formula; system; theory; remark; stable charge with the Fermi level at the VBM of amorphous HfO2 [e]; stable charge with the Fermi level at the CBM of amorphous HfO2 [e]
interstitial-type H defect near the boundary of non-crystalline HfO2 on non-crystalline SiO2; 0.4 Å into the amorphous SiO2 from interface 2, bonded to 1 O at charge +1, bonded to 1 Si at charge -1; hybrid DFT (HSE06); "one site in one model; shallow levels aren't counted; its depth differs with its charge"; 1; -1
interstitial H near the interface of amorphous HfO2 on amorphous Al2O3; 1.9 Å into the amorphous Al2O3 from interface 2, bonded to 1 O at charge +1, bonded to 2 Hf at charge -1; TASK; "one site in one model; shallow levels aren't counted; its depth differs with its charge"; 1; -1